Computed values

Compound & Symmetry & Functional & Result \\
\hline
layered perovskite calcium pyroniobate & P21, #4 & r2SCAN, quasi-harmonic to first order & mean linear thermal expansion at 300 K by r2SCAN 10.3 10⁻⁶/K; mean linear thermal expansion from 300 to 1000 K by r2SCAN 11.6 10⁻⁶/K; mean Grüneisen parameter at 300 K by r2SCAN 1.44; thermal pressure coefficient at 300 K by r2SCAN 3.61 MPa/K \\
Ca2NdRuO6 & Pc, #7 & r2SCAN+rVV10, quasi-harmonic to first order & mean linear thermal expansion at 300 K by r2SCAN 8.1 10⁻⁶/K; mean linear thermal expansion from 300 to 1000 K by r2SCAN 9.4 10⁻⁶/K; mean Grüneisen parameter at 300 K by r2SCAN 1.38; thermal pressure coefficient at 300 K by r2SCAN 3.51 MPa/K \\
BaCuSF & P4/nmm & r2SCAN, quasi-harmonic to first order & mean linear thermal expansion at 300 K by r2SCAN 23.4 10⁻⁶/K; mean Grüneisen parameter at 300 K by r2SCAN 2.23; thermal pressure coefficient at 300 K by r2SCAN 4.55 MPa/K; thermal expansion along a at 300 K by r2SCAN 29.3 10⁻⁶/K; thermal expansion along b at 300 K by r2SCAN 29.3 10⁻⁶/K; thermal expansion along c at 300 K by r2SCAN 11.6 10⁻⁶/K \\
Ca2ZrTiSi2O10 & P-1, #2 & r2SCAN, quasi-harmonic to first order & mean linear thermal expansion at 300 K by r2SCAN 6.5 10⁻⁶/K; mean linear thermal expansion from 300 to 1000 K by r2SCAN 7.9 10⁻⁶/K; mean Grüneisen parameter at 300 K by r2SCAN 0.94; thermal pressure coefficient at 300 K by r2SCAN 2.26 MPa/K \\
RuSi4P4 & P1, #1 & r2SCAN, quasi-harmonic to first order & mean linear thermal expansion at 300 K by r2SCAN 4.7 10⁻⁶/K; mean linear thermal expansion from 300 to 1000 K by r2SCAN 5.7 10⁻⁶/K; mean Grüneisen parameter at 300 K by r2SCAN 0.90; thermal pressure coefficient at 300 K by r2SCAN 1.78 MPa/K \\
iron antimonate & I41md, #109 & r2SCAN, quasi-harmonic to first order & mean linear thermal expansion at 300 K by r2SCAN 4.8 10⁻⁶/K; mean linear thermal expansion from 300 to 1000 K by r2SCAN 6.3 10⁻⁶/K; mean Grüneisen parameter at 300 K by r2SCAN 1.02; thermal pressure coefficient at 300 K by r2SCAN 2.84 MPa/K \\
Sc3Ni8Ag & R3m, #160 & r2SCAN, quasi-harmonic to first order & mean linear thermal expansion at 300 K by r2SCAN 11.2 10⁻⁶/K; mean linear thermal expansion from 300 to 1000 K by r2SCAN 12.0 10⁻⁶/K; mean Grüneisen parameter at 300 K by r2SCAN 1.76; thermal pressure coefficient at 300 K by r2SCAN 5.25 MPa/K \\
Sc3Au4Zn2 & Amm2, #38 & r2SCAN, quasi-harmonic to first order & mean linear thermal expansion at 300 K by r2SCAN 13.8 10⁻⁶/K; mean linear thermal expansion from 300 to 1000 K by r2SCAN 14.3 10⁻⁶/K; mean Grüneisen parameter at 300 K by r2SCAN 1.97; thermal pressure coefficient at 300 K by r2SCAN 4.35 MPa/K \\